Crystal & Space group & System & Theory & Remark & Result \\
\hline
Al & Fm-3m & Pt on Al's site at the top of the slip by 1/6[11-2] on (111) & r2SCAN & not checked against measurements & segregation energy (on the site nearest the fault plane, negative if bound) -0.022 eV; segregation energy (on the lowest site near the fault, negative if bound) -0.048 eV; change in the fault energy per 1% of sites (estimated for a dilute random solution) 0.1 mJ/m² \\
hexagonal Ti & #194 & V substituting for Ti at the unstable stacking fault for 1/3[-12-10] slip on (10-10) & r2SCAN & not checked against measurements; an electronic state is unsure; this method probably overstates the magnetism & segregation energy (on the site nearest the fault plane, negative if bound) -0.317 eV \\
cubic Ru-Al compound RuAl & #221 & Zr substituting for Al at the (112) antiphase boundary, displacement vector 1/2[11-1], after lateral displacement from the ideal structure & RPBE on r2SCAN geometries & not checked against measurements & segregation energy (on the site nearest the fault plane, negative if bound) 0.157 eV \\
hexagonal Ru & #194 & W_Ru at the (10-12) CTB & PBEsol on r2SCAN geometries & not checked against measurements & segregation energy (on the tighter site in the fault plane, negative if bound) 0.035 eV; segregation energy (on the lowest site near the fault, negative if bound) -0.256 eV \\
hexagonal indium nitride (InN) & #186 & Sn_N at the (0001) I1 stacking fault, q = -1 & r2SCAN & not checked against measurements & segregation energy (on the site nearest the fault plane, negative if bound, from the side of the polar fault on which the guest's energy is lower) -0.103 eV \\
S in place of one Rh atom 0.7 Å below the stepped Rh(211) surface & - & S relaxes off the site & BEEF-vdW on rescaled rev-vdW-DF2 geometries & the same calculation in rev-vdW-DF2 missed its lab check on pure metals; metastable, as a structure with a displaced host atom lies over 1 eV lower; reference state: run without spin, though it may be magnetic & segregation energy (from the like site 4.5 Å deep, negative if this site is favored) -1.94 eV \\
Hf replacing one Si atom at a depth of 3.1 Å in Ni-terminated δ-Ni2Si(100) & - & cell edges b₀ < a₀ < c₀ & r2SCAN+rVV10 on rescaled rev-vdW-DF2 geometries & the same calculation in rev-vdW-DF2 missed its lab check on pure metals; metastable, as a structure with a displaced host atom lies lower; reference state: metastable, as a structure with a displaced host atom lies lower & segregation energy (from the like site 3.5 Å deep, negative if this site is favored) -0.10 eV \\
single Pt_Si defect 1.5 Å beneath the Si-terminated IrSi(011) surface & - & cell edges b₀ < a₀ < c₀ & r2SCAN+rVV10 on rescaled rev-vdW-DF2 geometries & the same calculation in rev-vdW-DF2 missed its lab check on pure metals; reference state: a whole plane shifted sideways, so it may depend on the slab's size & segregation energy (from the like site 4.5 Å deep, negative if this site is favored) -0.51 eV \\
hexagonal aluminum nitride (AlN) & #186 & substitutional Ge on the Al site at the (10-10) IDB*, q = +1 & PBEsol on r2SCAN geometries & not checked against measurements & segregation energy (on the site nearest the fault plane, negative if bound) 0.103 eV; segregation energy (on the lowest site near the fault, negative if bound) -0.016 eV \\
GaAs & F-43m & Mn on Ga's site at the coherent twin boundary on (111), a rotation twin, charge -1 & PBEsol on r2SCAN geometries & not checked against measurements & segregation energy (on the site nearest the fault plane, negative if bound, from the side of the polar fault on which the guest's energy is lower) -0.017 eV \\
hexagonal C1 Si1 & #186 & one Sc atom replacing Si at a (6,2) stacking fault (double Shockley type) on the (0001) plane, 4H polytype, Zhdanov notation read towards the Si face, charge state -1 & HSE06 on r2SCAN geometries (VASP) & not checked against measurements; uncertain by about 0.01 eV from the potential step across the fault & segregation energy (on the site nearest the fault plane, negative if bound, from the bulk's cubic site, from the side of the polar fault on which the guest's energy is lower) 0.423 eV; segregation energy (on the lowest site near the fault, negative if bound, from the bulk's cubic site, from the side of the polar fault on which the guest's energy is lower) 0.264 eV \\
cubic C & #227 & In_C at the (111) CTB, charge state 0, with its electron or hole retained, as under heavy doping & PBEsol on r2SCAN geometries & not checked against measurements & segregation energy (on the site nearest the fault plane, negative if bound) -0.488 eV \\
MoSi2 & I4/mmm & Ta on Mo's site at the stacking fault on (110), with a shift of 1/4[1-11] & PBEsol on r2SCAN geometries & not checked against measurements & segregation energy (on the site nearest the fault plane, negative if bound) 0.016 eV; segregation energy (on the lowest site near the fault, negative if bound) -0.066 eV \\
cubic Ag & #225 & Ag-site P at the (111) ISF & PBEsol on rescaled r2SCAN geometries (VASP) & not checked against measurements & segregation energy (on the site nearest the fault plane, negative if bound) -0.071 eV \\
cubic Cu & #225 & Cu-site Sc at the (111) ISF & RPBE on r2SCAN geometries & not checked against measurements & segregation energy (on the site nearest the fault plane, negative if bound) -0.039 eV \\
Re & P63/mmc & In on Re's site at the I2 stacking fault on (0001) & PBEsol on r2SCAN geometries & not checked against measurements; the reference site may not be converged & segregation energy (on the site nearest the fault plane, negative if bound) -0.049 eV; segregation energy (on the lowest site near the fault, negative if bound) -0.074 eV \\
cubic Al-Sc compound Al3Sc & #221 & Mo substituting for Sc at the (111) antiphase boundary, displacement vector 1/2[1-10] & PBEsol on rescaled r2SCAN geometries (VASP) & not checked against measurements; the reference site may not be converged & segregation energy (on the site nearest the fault plane, negative if bound) -0.762 eV \\
ZnO & P63mc & N on O's site at the I1 stacking fault on (0001), charge -1 & HSE06 on r2SCAN geometries & not checked against measurements & segregation energy (on the site nearest the fault plane, negative if bound, from the side of the polar fault on which the guest's energy is lower) -0.012 eV \\
cubic Ge & #227 & Ge-site Bi at the (111) ISF, q = +1 & PBEsol on rescaled r2SCAN geometries (VASP) & not checked against measurements & segregation energy (on the site nearest the fault plane, negative if bound) -0.072 eV \\
substitutional N at the Co site 0.9 Å below the Co/Si-terminated CoSi(100) surface & - & optimized geometry has N off its nominal site & r2SCAN+rVV10 on rescaled rev-vdW-DF2 geometries & the same calculation in rev-vdW-DF2 missed its lab check on pure metals; the slab may have a lower magnetic state; metastable, as the impurity lies over 1 eV lower away from the site & segregation energy (from the like site 4.3 Å deep, negative if this site is favored) -1.12 eV \\
substitutional W at the Co site 1.9 Å below the Co/Si-terminated CoSi2(110) surface & - & - & r2SCAN+rVV10 on rescaled rev-vdW-DF2 geometries & the same calculation in rev-vdW-DF2 missed its lab check on pure metals; reference state: metastable, as the impurity lies lower away from the site & segregation energy (from the like site 3.8 Å deep, negative if this site is favored) -0.15 eV \\
InP & F-43m & Ti on In's site at the intrinsic stacking fault on (111), charge +1 & HSE06 on r2SCAN geometries (VASP) & not checked against measurements; uncertain by about 0.005 eV from the potential step across the fault & segregation energy (on the site nearest the fault plane, negative if bound, from the side of the polar fault on which the guest's energy is lower) -0.028 eV \\
hexagonal Hf & #194 & He_i at the I2 fault lying in the (0001) plane & RPBE on r2SCAN geometries & not checked against measurements & segregation energy (on the lowest site in the fault, negative if bound) -0.324 eV \\
AlP & F-43m & Ti on Al's site at the intrinsic stacking fault on (111), charge +1 & PBEsol on rescaled r2SCAN geometries (VASP) & not checked against measurements; uncertain by about 0.005 eV from the potential step across the fault & segregation energy (on the site nearest the fault plane, negative if bound, from the side of the polar fault on which the guest's energy is lower) 0.007 eV; segregation energy (on the lowest site near the fault, negative if bound, from the side of the polar fault on which the guest's energy is lower) -0.004 eV \\